Calculated properties

Within HSE, Li3ScAs2 [P-3m1] is found to have a formation energy from the elements of -1.06 eV per atom.
Within PBEsol+D3(BJ), Cu2HgIn2Se5 [Cm] (remark: doubtful: it includes the strain energy of another functional's geometry) is found to have a formation energy from the elements of -0.28 eV per atom.
W2RuPd2Si4 [#156] was studied in LDA, where its formation energy from the elements equals -0.04 eV per atom.
Within GGA-PBEsol, AuCo4NiSn2 [#38] is found to have a formation energy from the elements of 0.06 eV per atom.
Within optB86b-vdW, PtPdCdIn [#47] (remark: doubtful: it includes the strain energy of another functional's geometry) is found to have a formation energy from the elements of -0.42 eV per atom.
Within PET-OMat-S (machine-learned potential), NbReSTe3 [#156] (remark: doubtful: it includes the strain energy of another functional's geometry) is found to have a formation energy from the elements of -0.20 eV per atom.
Within MS0, Ag2Sb2MnS6 [#12] (remark: doubtful: it includes the strain energy of another functional's geometry) is found to have a formation energy from the elements of -0.24 eV per atom.
Within r2SCAN+D3(BJ), Ta2WS2Se4 [#156] is found to have a formation energy from the elements of -0.88 eV per atom.